Calculated properties

Within PBEsol, substitutional gallium on the germanium site (GaGe) in GeSiO4 (I-4, #82) (1 in 5) is found to have a net spin moment of the cell of 1 μB and a largest spin moment on one atom of 0.149 μB.

Within PBE, a neutral germanium vacancy defect (VGe) (site 6 of 8) in SnSi3Ge4 (Cm, #8) (48-atom cell) (remark: doubtful: the moment doesn't fit the electron count, so bands are partly filled on this k-mesh) is found to have a net spin moment of the cell of 1.006 μB and a largest spin moment on one atom of 0.067 μB.

A neutral indium vacancy defect (VIn) in indium gallium nitride InGaN2 (P-4m2, #115) (32-atom cell) was studied in PBEsol, where its net spin moment of the cell equals 3 μB and its largest spin moment on one atom equals 0.462 μB.

Within LDA, I substituting for S (next to 3 In) in InGaSSe (R3m) (1 in 8) (remark: doubtful: the moment doesn't fit the electron count, so bands are partly filled on this k-mesh) is found to have a net spin moment of the cell of 0.559 μB and a largest spin moment on one atom of 0.035 μB.